First-principles data

* InGaZnO₄ in a low-density amorphous state at 5.53 g/cm³, O atom (bonded to 2 In, 1 Ga and 1 Zn at 1.83 to 2.59 Å), sample 7, generated by quenching, no defect introduced: HSE06 on r2SCAN geometries (remark: such values missed their lab check; a learned potential made the glass; the sign means little, as η is near 1) ¹⁷O quadrupolar coupling constant C_Q -4.22 MHz